DFT results

a bilayer of α-In2Se3-type Al2Se3 (fourfold side down) in AbBcA BaAcB stacking (stacking sequence read from the bottom up, capital letters denote anions) was studied in LDA (remark: not checked against measurements; rough, as the gap is nearly or fully closed), where its valence band maximum relative to the vacuum above equals -6.629 eV and its conduction band minimum relative to the vacuum above equals -6.578 eV.
Within optB86b-vdW, a parallel bilayer of GaSe-type AlS on PtS2 in AbC BccB stacking (sites lettered from the bottom, anions in capitals, strained to a common lattice) (remark: not checked against measurements) is found to have a valence band maximum relative to the vacuum above of -6.103 eV and a conduction band minimum relative to the vacuum above of -4.601 eV.
a bilayer of MoSiGeN4 (N-Si-N-Mo-N-Ge-N from the bottom) in AbBcBbA BaAcAaB stacking (stacking sequence read from the bottom up, capital letters denote anions) was studied in rev-vdW-DF2 with spin-orbit coupling (remark: not checked against measurements), where its valence band maximum relative to the vacuum above (at Γ) equals -5.943 eV, its share of the valence band maximum on layer 1 from the bottom equals 2 %, its share of the valence band maximum on layer 2 from the bottom equals 98 %, its conduction band minimum relative to the vacuum above (at K) equals -5.195 eV, its share of the conduction band minimum on layer 1 from the bottom equals 100 % and its share of the conduction band minimum on layer 2 from the bottom equals 0.00 %.
a bilayer of PtSSe (S-Pt-Se from the bottom) on PtS2 in AbC AbC stacking (sites lettered from the bottom, anions in capitals, strained to a common lattice) was studied in HSE06 on r2SCAN+rVV10 geometries (remark: not checked against measurements), where its valence band maximum relative to the vacuum above (at 0.23 of the way from Γ to K) equals -5.438 eV, its share of the valence band maximum on layer 1 from the bottom equals 44 %, its share of the valence band maximum on layer 2 from the bottom equals 56 %, its conduction band minimum relative to the vacuum above (at 0.50 of the way from Γ to M) equals -3.971 eV, its share of the conduction band minimum on layer 1 from the bottom equals 41 % and its share of the conduction band minimum on layer 2 from the bottom equals 59 %.
Within LDA, a bilayer of SnSSe (S-Sn-Se from the bottom) in AbC BcA stacking (stacking sequence read from the bottom up, capital letters denote anions) (remark: not checked against measurements) is found to have a valence band maximum relative to the vacuum above of -5.913 eV and a conduction band minimum relative to the vacuum above of -5.477 eV.
a bilayer of PtSSe (Se-Pt-S from the bottom) on SnS2 in AbC AcB stacking (sites lettered from the bottom, anions in capitals, strained to a common lattice) was studied in rev-vdW-DF2 (remark: not checked against measurements), where its valence band maximum relative to the vacuum above equals -6.542 eV and its conduction band minimum relative to the vacuum above equals -6.041 eV.
Within rev-vdW-DF2, an AbbA–CbbC-stacked antiparallel homobilayer of GaSe-type AlS (stacking sequence read from the bottom up, capital letters denote anions) (remark: not checked against measurements) is found to have a valence band maximum relative to the vacuum above of -6.202 eV and a conduction band minimum relative to the vacuum above of -4.332 eV.
Within LDA, an anti-aligned MgBr$_{2}$-on-ZrSe$_{2}$ bilayer in the AbC AcB registry (stacking sequence read from the bottom up, capital letters denote anions, lattice-matched by strain) (remark: not checked against measurements) is found to have a valence band maximum relative to the vacuum above of -5.539 eV and a conduction band minimum relative to the vacuum above of -5.228 eV.
2D α-In$_{2}$Se$_{3}$-like AlGaSSe$_{2}$ with the bottom-to-top atomic sequence Se-Al-S-Ga-Se (relaxed from a polar starting structure with the fourfold-coordinated metal at the bottom and the sixfold-coordinated one on top) was studied in LDA (remark: not checked against measurements; another form is lower than the polar one), where its valence band maximum relative to the vacuum above equals -6.369 eV and its conduction band minimum relative to the vacuum above equals -5.148 eV.
Within HSE06 on r2SCAN+rVV10 geometries, a bilayer of ZrSSe (S-Zr-Se from the bottom) on GaSe in AbbA CaB stacking (sites lettered from the bottom, anions in capitals, strained to a common lattice) (remark: not checked against measurements) is found to have a valence band maximum relative to the vacuum above (at 0.18 of the way from Γ to K) of -6.289 eV, a share of the valence band maximum on layer 1 from the bottom of 90 %, a share of the valence band maximum on layer 2 from the bottom of 10 %, a conduction band minimum relative to the vacuum above (at M) of -5.027 eV, a share of the conduction band minimum on layer 1 from the bottom of 1 % and a share of the conduction band minimum on layer 2 from the bottom of 99 %.
the AbC AbC-stacked SnSSe/ZrS$_{2}$ heterobilayer with SnSSe on top, ordered S-Sn-Se from the bottom (stacking sequence read from the bottom up, capital letters denote anions, lattice-matched by strain) was studied in rev-vdW-DF2 (remark: not checked against measurements), where its valence band maximum relative to the vacuum above equals -6.016 eV and its conduction band minimum relative to the vacuum above equals -5.329 eV.
a bilayer of GaSe-type GaInSe2 (Se-Ga-In-Se from the bottom) in AbbA BccB stacking (stacking sequence read from the bottom up, capital letters denote anions) was studied in r2SCAN+rVV10 (remark: not checked against measurements), where its valence band maximum relative to the vacuum above (at 0.18 of the way from Γ to K) equals -6.087 eV, its share of the valence band maximum on layer 1 from the bottom equals 33 %, its share of the valence band maximum on layer 2 from the bottom equals 67 %, its conduction band minimum relative to the vacuum above (at Γ) equals -4.615 eV, its share of the conduction band minimum on layer 1 from the bottom equals 71 % and its share of the conduction band minimum on layer 2 from the bottom equals 29 %.